First-principles data

## ordered LiSn0.5Ge0.5Se2 (#8)
BEEF-vdW results
average electron effective mass: 0.46 mₑ

## Rb4K2Au4BrCl (Imm2)
mBEEF results
average electron effective mass: 0.43 mₑ

## Ca3Zn5O8 (#156)
GGA-PBEsol results
average electron effective mass: 0.26 mₑ

## B3PAsSb (P3m1)
sX-LDA results
average electron effective mass: 0.29 mₑ

## NaLiSe (#129)
DFT-LDA results
average electron effective mass: 0.22 mₑ

## LuVN2 (#194)
HSE results
remark: doubtful: the gap is so narrow that the bands may be inverted
average electron effective mass: 0.39 mₑ

## LiSr2AgSb2 (P-6m2)
AM05 results
remark: doubtful: the gap is so narrow that the bands may be inverted
average electron effective mass: 0.29 mₑ

## ordered Hf0.25Zr0.25Ti0.5NiGe (#6)
DFT-LDA results
remark: doubtful
average electron effective mass: 0.73 mₑ

## Cd3PCl3 (#6)
r²SCAN results
average electron effective mass: 0.26 mₑ

## ordered Hg0.2Zn0.8S (#82)
HLE17 results
average electron effective mass: 0.24 mₑ

## Li2HgSiSe4 (I-42m)
GGA-PBEsol results
average electron effective mass: 0.16 mₑ

## AuBiF4 (I41/amd)
vdW-DF results
average electron effective mass: 1.83 mₑ

## ordered BeCd0.5Hg0.5Te2 (#82)
GLLB-SC results
remark: doubtful
average electron effective mass: 0.19 mₑ

## CsAuC2 (P42/mmc)
HSE results
average electron effective mass: 0.37 mₑ

## Zn2ZrO4 (Imma)
r2SCAN+D3(BJ) results
average electron effective mass: 0.36 mₑ

## Ga2Al2S2TeSe3 (P1)
r²SCAN results
average electron effective mass: 0.29 mₑ